First-principles data

* WSTe in R3m, sheet, 2 layers: r2SCAN+rVV10 calculated smallest direct gap 0.626 eV
* rhombohedral ordered SnS0.5Te0.5 in R-3m, (11-20) face, film 8.5 angstroms in thickness: hybrid DFT (HSE06) ionization energy 4.7 eV
* rhombohedral ZnGeN2 (zinc germanium nitride) in R3m, Sb_{Ge} center, on 1 of 7 sublattice sites: DFT (PBEsol) (remark: doubtful: the moment doesn't fit the electron count, so bands are partly filled on this k-mesh) net spin moment of the cell 0.896 μB, largest spin moment on one atom 0.134 μB
* rhombohedral ordered W0.75Mo0.25 in R-3m, (0001) face, film 4.6 angstroms in thickness: EAM (force field) surface energy 3.2 J/m2